Computed values

We ran r2SCAN+U on CuCo₃O₄ (space group No. 12) and found that its enthalpy of formation is -1.04 eV/atom.

We ran r2SCAN+rVV10 on Rh₅As₂ (space group No. 63) and found that its enthalpy of formation is -0.42 eV/atom.